Computed values

Crystal & System & Method & Remark & Result \\
\hline
H loss from adsorbed SiH3CH3 to give SiH2CH3* and H* on Co/Si-terminated CoSi(100) with 20.5 atoms/nm² of predeposited Co & cell cross-section 1.17 nm^2 & optB88-vdW//rev-vdW-DF2 & the same calculation in rev-vdW-DF2 missed its lab check on clean surfaces' barriers; only an estimate, as no saddle converged & transition-state energy relative to the gas-phase reactant -1.88 eV; TS energy shift, covered minus clean surface, gas-referenced -1.00 eV \\
the reaction Ru(CO)5* → Ru(CO)4* + CO* on Ru(0001) precovered with 7.5 H per nm² & 1.59 nm² cell & optB88-vdW//rev-vdW-DF2 & the same calculation in rev-vdW-DF2 missed its lab check on clean surfaces' barriers & transition-state energy relative to the gas-phase reactant -3.94 eV; TS energy shift, covered minus clean surface, gas-referenced 0.37 eV \\
reaction Ru(chd)(CO)3* → Ru(cyclo[CH2CHCHCHCHCH])(CO)3* + H* on Al-terminated RuAl(100) precovered with 14.9 Al per nm² & 1.61 nm² cell, chd: 1,3-cyclohexadiene & optB88-vdW//rev-vdW-DF2 & the same calculation in rev-vdW-DF2 missed its lab check on clean surfaces' barriers; the layer is metastable & transition-state energy relative to the gas-phase reactant 0.40 eV \\
reaction Rh(MeCp)(chd)* → Rh(cyclo[CH2CHCHCHCHCH])(MeCp)* + H* on Rh(111) precovered with 10.2 H per nm² & 1.57 nm² cell, chd: 1,3-cyclohexadiene & optB88-vdW//rev-vdW-DF2 & the same calculation in rev-vdW-DF2 missed its lab check on clean surfaces' barriers; any barrier to entering the layer is left out & transition-state energy relative to the gas-phase reactant -0.50 eV \\
bond-breaking step CH3CH2I* → CH3CHI* + hydrogen adatom on molybdenum (110) with a preadsorbed N(CH3)2 density of 4.5 nm⁻² & cell cross-section 1.12 nm^2 & RPBE//rev-vdW-DF2 & the layer rearranges into a higher form than its reference, and a lower one may exist; a reactant or product has no intact minimum; further bonds break past the saddle & transition-state energy relative to the gas-phase reactant 3.24 eV \\
reaction Ir(cod)(Cp)* → Ir(cyclo[CCH2CH2CHCHCH2CH2CH])(Cp)* + H* on Ir(111) precovered with 7.4 O per nm² & 1.61 nm² cell, cod: 1,5-cyclooctadiene & r²SCAN+rVV10//rev-vdW-DF2 & the same calculation in rev-vdW-DF2 missed its lab check on clean surfaces' barriers; the barrier may be too high, as the path starts above the reactants' lowest state; any barrier to entering the layer is left out & transition-state energy relative to the gas-phase reactant -0.47 eV \\
reaction SiHCl3* → SiCl3* + H* on Ni/Si-terminated NiSi(111) precovered with 1.9 (Cp) per nm² & cell cross-section 1.54 nm^2 & RPBE//rev-vdW-DF2 & the saddle is mainly another motion than the bond's breaking & transition-state energy relative to the gas-phase reactant 0.61 eV \\